Calculated properties

Within r2SCAN on r2SCAN+rVV10 geometries, a Cl atom (bonded to 2 Zr of the surface) of reacted PCl3 (split into Cl2P (on O and Zr) and Cl (on Zr)) on bare m-ZrO2(-111) surface (surface concentration Γ = 0.75 nm⁻²) (remark: other products may be lower) is found to have a Bader charge of Cl (ground state) of -0.71 e, a Bader charge of Cl (with the core hole, counting its charge) of 0.01 e and an adsorbate's gain of Bader electrons with the core hole (which overstates the charge transfer) of 0.23. The reaction O-SiH2(OH)* + H2O → O-SiH(OH)2* + H2 (co-reactant's ligand exchange; following O-H* + SiH2(NEt2)2 → O-SiH2(NEt2)* + HNEt2 and then O-SiH2(NEt2)* + H2O → O-SiH2(OH)* + HNEt2; the grafted Si is bonded to one O of the surface) on low-cristobalite SiO2(101) carrying 4.9 single (Q³) SiOH groups per 100 Å² (in-plane supercell area of 1.63 nm²) was studied in transition-state theory on rev-vdW-DF2//r2SCAN+rVV10 (remark: r2SCAN+rVV10 missed its lab check on barriers; a higher saddle may lie on the way), where its log10 of the rate of crossing the barrier in s⁻¹ (from the gas at 1 Torr, per free site, 100 °C) equals -8.1, its log10 of the rate of crossing the barrier in s⁻¹ (from the gas at 1 Torr, per free site, 200 °C) equals -6.4, its log10 of the rate of crossing the barrier in s⁻¹ (from the gas at 1 Torr, per free site, 300 °C) equals -5.3, its log10 of the rate of crossing the barrier in s⁻¹ (from the gas at 1 Torr, per free site, 400 °C) equals -4.5, its log10 of the rate constant of crossing the barrier in s⁻¹ (from the adsorbed state, 100 °C) equals -6.0 and its log10 of the rate constant of crossing the barrier in s⁻¹ (from the adsorbed state, 200 °C) equals -2.5. the aqueous cleavage of the In-N bond of InCl2(H2O)-NHIn(OH)2(H2O) (a cluster model of InN) by H2O2 (keeping its O-O bond) (3 further explicit waters, etchant at 1 mol/L, a path on which the metal first binds the new group) was studied in ωB97M-V/SMD//B3LYP-D4 (remark: this method missed its lab check; includes the metal's uptake of water; the metal may hold too few waters; forms with a further bridge, which can be much lower, were left out), where its electronic energy of the reactant complex relative to the separated reactants equals -100.6 kJ/mol, its electronic energy of the first transition state relative to the separated reactants (In-O forms and H transfer) equals -76.9 kJ/mol, its electronic energy of the intermediate relative to the separated reactants (with the bond whole and a new group other than water on the metal) equals -95.6 kJ/mol, its electronic energy of the second transition state relative to the separated reactants (In-N breaks and 2 H transfers) equals -29.5 kJ/mol and its electronic energy of the product complex relative to the separated reactants equals -117.2 kJ/mol. A nearest-neighbor As_{Si}–Cl_{C} pair in 4H-SiC (on the C h site and the Si h site, net spin polarization 0 μB in the 0 charge state and 1 μB in the -1 charge state) was studied in HISS (remark: depends on the cell's size; this method missed its lab check), where its transition level above valence band (0/-1) equals 3.49 eV and its transition level below conduction band (0/-1) equals 0.19 eV. A C atom (bonded to 3 F, and to Si of the surface) of intact adsorbed CF3 on clean (001)-oriented C54 TiSi2 surface (surface concentration Γ = 0.64 nm⁻²) was studied in r2SCAN ΔSCF on r2SCAN+rVV10 geometries (remark: its lab check passed, but had no case like this; the thin slab distorts; the surface is metastable, as it has a lower form), where its core-level C 1s binding energy (from the Fermi level, calibrated to one measured line) equals 290.72 eV. One impact of a neutral 50 eV Ar atom on Si(111):H (one H per top Si atom) after exchange of 5.2 H per nm² for Cl (incidence normal to the surface, impact site 0.1 Å from the uppermost Si atom, passing 0.10 Å from H sitting 1.5 Å above the top and 0.10 Å from Si sitting at the top, target at 0 K) was studied in r2SCAN molecular dynamics (remark: not checked against measurements; one trajectory, not a mean), where its kinetic energy of the reflected Ar equals 2.19 eV, its share of its energy that the reflected Ar keeps equals 4.4 %, its kinetic energy of the H ejected from the front equals 11.48 eV, its exit angle of the H ejected from the front (from the normal) equals 45 degrees, its exit angle of the reflected Ar (from the normal) equals 6 degrees and its scattering angle of the reflected Ar (from its incident direction) equals 174 degrees. CH3N(CH3)CH2C(CH3)O adsorbed on Al/Cu-terminated η2-CuAl(001) (axes b < c < a) was studied in optB88-vdW//rev-vdW-DF2 (remark: the same calculation in rev-vdW-DF2 missed its lab check on binding energies), where its harmonic free energy of adsorption at 10 Pa (200 °C) equals -1.38 eV, its harmonic free energy of adsorption at 10 Pa (300 °C) equals -1.05 eV and its harmonic free energy of adsorption at 10 Pa (400 °C) equals -0.72 eV. An O atom (bonded to 1 In and 2 Ga; 2.00 Å from the defect) at an O vacancy (charge +2; the missing O was bonded to 3 Ga; nearest metals Ga at 1.7 Å, Ga at 2.3 Å, Ga at 2.3 Å, Ga at 3.4 Å and Ga at 3.6 Å) in a-In–Ga–Zn–O with cation ratio In:Ga:Zn = 1:4:1 was studied in HSE06 on r2SCAN geometries (remark: such values missed their lab check; a learned potential made the glass), where its quadrupole coupling C_Q of ¹⁷O equals 6.63 MHz. Within harmonic transition-state theory on optB88-vdW//rev-vdW-DF2, the dissociation step *CF3C(O)2CHC(CF3)O → *CHC(CF3)O + *CF3C(O)O on the (100) facet of Rh (remark: the same calculation in rev-vdW-DF2 missed its lab check on barriers) is found to have a log10 of the forward rate constant in s⁻¹ (200 °C) of 7.7, a log10 of the forward rate constant in s⁻¹ (300 °C) of 8.8, a log10 of the forward rate constant in s⁻¹ (400 °C) of 9.5 and a log10 of the backward rate constant in s⁻¹ (300 °C, per site at unit coverages) of -1.1. Within r2SCAN-D4//ωB97X-D3(BJ), the gas-phase dissociative electron attachment e⁻ + SbH(NEtMe)2 → Sb(NEtMe)2 + H⁻ (remark: not checked against measurements) is found to have a thermochemical threshold energy at 0 K of 1.91 eV. Within ωB97M-V/SMD//B3LYP-D4, Si–Si bond cleavage in the silicon cluster model SiHF2-SiH3 by OH⁻ in the presence of N(CH3)4⁺ in aqueous solution (associative mechanism, 3 additional explicit waters, preformed etchant complex at 1 mol/L) (remark: this method missed its lab check; no saddle was found, so a constrained structure stands in for it) is found to have a Gibbs energy of the first transition state relative to the separated reactants (Si-O forms, 25 °C) of 26.3 kJ/mol. polar orthorhombic (Pca21) ZrO2 with Mg on 6.25% of the cation sites and compensating vacancies on 3.12% of the O sites (clamped to the polar phase's (001) plane at -2% biaxial strain, in its own lowest orientation, one quasi-random Zr30Mg2O62 cell) was studied in r2SCAN+rVV10 (remark: not checked against measurements), where its energy relative to the monoclinic film equals 2.7 meV per formula unit.